Computed values

HSE06 gives the filled β-Mn-type Mo₃Pt₂N (001) surface (3.4 Å thick layer) a work function of 4.58 eV.
optB88-vdW predicts that the (101) surface of La2Rh2Pd (space group P4/mbm) (6.9 Å film) has a work function of 3.08 eV.